Calculated properties

| crystal | case | theory | remark | direct multiphonon capture cross-section at 300 K (electron capture at charge 0) [cm²] |
|---|---|---|---|---|
| baddeleyite-type HfO₂ | Hf self-interstitial, total spin moment of 0 μB in the 0 charge state and 1 μB in the -1 charge state | DD-r²SCAN + one-dimensional multiphonon theory with HSE06 coupling | a lower electronic state was found; from an extrapolated curve; near or past the s-wave limit, so it only shows fast capture; such values missed their lab check badly, and real capture can be far faster | 5.6e-14 |